Formula; Space group; System; Theory; Remark; Result
cation-ordered rocksalt trilithium niobate; -; gallium substituting for niobium, 1 of 4 replaced; HSE06 hybrid DFT; -; "unit-cell edge length a 8.377 angstrom; average bond length at the dopant site (3 nearest neighbors) 1.950 angstrom; ΔV_atom/V_atom -0.422 %"
ordered Rb0.8K0.2H; R-3m, No. 166; -; DFT (PBEsol); without LO-TO splitting; top zone-centre optical mode 739 1/cm
ε-Fe5Al8; -; tin substituting for iron (12-fold site), 1 of 10 replaced; DFT (PBEsol); -; "electronic DOS in a window of about ±0.4 eV centered on the Fermi energy 0.542 states/eV per atom; electron spin polarization in an energy window around EF -14.89 %; net spin magnetisation per cell 8.993 μB; largest local spin magnetic moment μ_spin 1.644 μB"
Hf2Nb2CN3(110) slab; P2/m, No. 10; slab thickness = 8.0 Å; HSE06 hybrid DFT; doubtful: it includes the strain energy of another functional's geometry; surface energy 2.11 J/m2
TiTaNbIr; F-43m; (110) surface, 6.7 Å film; MS-B86bl; -; WF 4.32 eV
Mg2Au3Ag3(010) slab; Immm, No. 71; slab thickness = 9.6 Å; r²SCAN+D4; doubtful; electronic DOS in a window of about ±0.2 eV centered on the Fermi energy 0.299 states/eV per atom
FeCo2Ge2; Pmma, No. 51; -; MACE-MPA-0 (machine-learned potential); -; "polycrystalline shear modulus in the Voigt-Reuss-Hill approximation 56.74 GPa; isotropic Young's modulus in the Voigt–Reuss–Hill (VRH) scheme 152.8 GPa; polycrystalline Poisson's ratio ν (Hill average) 0.347"
CsClF2; Pnnm, No. 58; -; DFT (PBEsol); -; ΔEf -1.76 eV atom⁻¹